rev-vdW-DF2 gives Fe3CoTe4 in P-4m2 (+1.5% biaxial strain in the (001) plane) a volume per atom of 21.6 Å3/atom.
PET-OMat-S (machine-learned potential) predicts that AuK2PCl6 in Fm-3m, no. 225 has a stiffness matrix element C11 of 17.77 GPa, a stiffness matrix element C12 of 34.79 GPa and a stiffness matrix element C44 of 5.64 GPa.
PBEsol predicts that AlSb in Cmcm, no. 63 has a formation enthalpy of 0.01 eV atom⁻¹. Measurements on AlSb (cubic, F-43m) find a formation enthalpy of -50.2 kJ/mol (298 K).
MACE-MPA-0 (machine-learned potential) predicts that B-phase VO2 (-1% biaxial strain in the (100) plane) has an elastic strain energy of 1.589 meV/atom and a ⟨σ_∥⟩ (tension positive) of -2.116 GPa.
PET-MAD-S 1.6 (machine-learned potential) predicts that PdPt3Ge2Si2 in Pm, no. 6 has a volume per atom of 15.7 Å3/atom.
PBE predicts that Ti3CaBa2O9 in Amm2, no. 38 has a lattice parameter a of 3.938 Å, a b-axis lattice constant of 5.702 Å, a c-axis length of 17.27 Å, a volumetric mass density of 5.156 g/cm³, an avg. NN distance r_NN of 2.039 Å and a distance from oxygen to the closest atom in its first coordination shell of 1.833 Å.
r²SCAN gives cubic TiPbO3 a bulk elastic modulus of 197 GPa. Measurements on TiPbO3 (tetragonal perovskite, P4mm) find a bulk modulus of 82.4 GPa (powder, 298 K, Birch-Murnaghan fit, K0' fixed at 4, diamond-anvil X-ray diffraction).
r²SCAN predicts that ordered AlP0.5Sb0.5 in P3m1, no. 156 (-1% uniaxial strain along [11-20]) has a computed minimum vertical band gap of 0.712 eV.
EAM (force field) predicts that Fe6PtAu in P4/mmm (+0.75% uniaxial strain along [110]) has a volume per atom of 12.4 Å3/atom.
PBEsol predicts that Nb2O5 in Pmmn has a volumetric mass density of 4.547 g/cm³, an avg. NN distance r_NN of 1.862 Å, a lattice parameter a of 3.817 Å, a b-axis lattice constant of 12.90 Å, a c-axis length of 3.944 Å and an average Nb-site bond length (5 nearest neighbors) of 1.962 Å. In experiments on Nb2O5 (phase not stated), the density is 4.6 g/cm³ (given as specific gravity).
r²SCAN gives WZrC2 in P-6m2, no. 187 (+2.4% biaxial strain in the (0001) plane) a volume per atom of 12.3 Å3/atom.
rev-vdW-DF2 predicts that SnGe4SeTe4 in R3m has a formation enthalpy of -0.17 eV atom⁻¹.
rev-vdW-DF2 predicts that Sn2CdGeO4 in Cm, no. 8 (at 3 GPa) has a volume per atom of 15.1 Å3/atom.
r²SCAN predicts that SnHfO4 in Cmmm, no. 65 has a volumetric mass density of 8.128 g/cm³, an avg. NN distance r_NN of 2.071 Å, a lattice parameter a of 6.769 Å, a b-axis lattice constant of 6.819 Å, a c-axis length of 3.198 Å and a minimum Sn–neighbor distance d_min of 2.066 Å.
PBEsol gives a two-dimensional crystal of Ta2PdS5Se (+1% uniaxial strain along a shortest lattice vector) (remark: doubtful) a work function of 5.48 eV.
PBE gives IrTiO4 in I-4m2, no. 119 (+2% uniaxial strain along [110]) a volume per atom of 12.3 Å3/atom.
r²SCAN predicts that elpasolite LuNaCs2Cl6 in Fm-3m, no. 225 has an electron band mass of 1.15 mₑ.
optB88-vdW predicts that Ba2SrTi3O9 in P4mm has a computed minimum vertical band gap of 2.290 eV.
RPBE gives PtRh in R-3m, no. 166 (+2.25% shear strain between [0001] and [11-20]) a DOS within ~0.2 eV of E_F of 1.871 states/eV per atom, an average electron speed at the Fermi level of 3.922 10⁵ m/s, an elastic strain energy of 2.354 meV/atom and a shear stress τ of 2.086 GPa.
PBE+U gives Rb2K2V2O5 in P21/c a formation enthalpy of -1.97 eV atom⁻¹.
MACE-MPA-0+D3(BJ) (machine-learned potential) gives HfSn2SiO8 in C2, no. 5 a volume per atom of 19.3 Å3/atom.
PBEsol predicts that Zr2LaKO6 in P4/mmm, no. 123 has a formation enthalpy of -3.30 eV atom⁻¹.
AM05 gives NiAl2 in P-3m1 (remark: doubtful) an average electron speed at the Fermi level of 5.784 10⁵ m/s.
PBEsol gives a two-dimensional crystal of Sb2OS2 a computed minimum vertical band gap of 1.835 eV.